| compound | symmetry | functional | remark | result |
|---|---|---|---|---|
| TiCo5 intermetallic | F-43m, cubic | GGA-PBEsol | doubtful | c44 111.5 GPa; maximum local spin moment 1.677 Bohr magnetons; polycrystalline Poisson's ratio ν (Hill average) 0.298; longitudinal sound speed in the polycrystalline material 6.399 km/s; shear sound speed (polycrystalline) 3.435 km/s; Debye characteristic temperature from elastic data 507.6 K |
| nickel gallium germanide Ni4Ga3Ge | R3, rhombohedral | MACE-MPA-0 (machine-learned potential) | - | c44 62.13 GPa; polycrystalline Poisson's ratio ν (Hill average) 0.324; longitudinal sound speed in the polycrystalline material 5.213 km/s; shear sound speed (polycrystalline) 2.662 km/s; Debye characteristic temperature from elastic data 380.5 K |
| BaPtPb3 intermetallic | I4mm, tetragonal | GGA-PBEsol | - | c44 13.76 GPa; polycrystalline Poisson's ratio ν (Hill average) 0.372; longitudinal sound speed in the polycrystalline material 2.697 km/s; shear sound speed (polycrystalline) 1.219 km/s; Debye characteristic temperature from elastic data 132.9 K |
| Fe5Sn intermetallic | P4/mmm, tetragonal | PET-OMat-S (machine-learned potential) | - | c44 76.40 GPa; polycrystalline Poisson's ratio ν (Hill average) 0.225 |